Computed values

corundum-type gallium oxide, phosphorus-for-gallium substitution, charge +2 by r²SCAN => distance from P to O (the 3 nearest O) 1.68 Å, stretching force constant between P and O (the 3 nearest O) 8.0 eV/Å², distance from P to O (the 4th to 6th nearest O) 1.84 Å, stretching force constant between P and O (the 4th to 6th nearest O) -1.4 eV/Å²